{"formula": "KSc2InSe4", "sg": "#10", "xc": "r²SCAN+rVV10", "calculated band gap Eg [eV]": 0.6}
{"formula": "Heusler Rh2CuSn", "sg": "Fm-3m", "xc": "DFT (PBE)", "calculated band gap Eg [eV]": 0.0}
{"formula": "Na3Si5B3O16", "sg": "P21", "xc": "DD-r²SCANH", "calculated band gap Eg [eV]": 9.9}
{"formula": "K2AgCoF6", "sg": "#14", "xc": "r²SCAN+rVV10", "calculated band gap Eg [eV]": 2.1}